Simulation summary

hexagonal AlCNbTi (space group #187), +3% uniaxial strain parallel to [0001]
functional: WC
DOS within ~0.2 eV of EF: 0.343 states/eV per atom